formula & symmetry & case & method & remark & near-Fermi-level density of states (DOS, window half-width ≈ 0.2 eV) [states/eV per atom] \\
\hline
Ni$_2$GaAl$_2$ (11-20) & No. 156 & 4.0 Å thick layer & PBEsol & doubtful & 0.698 \\
VPtNi (100) & No. 44 & 5.3 Å thick layer & PBEsol & - & 1.604 \\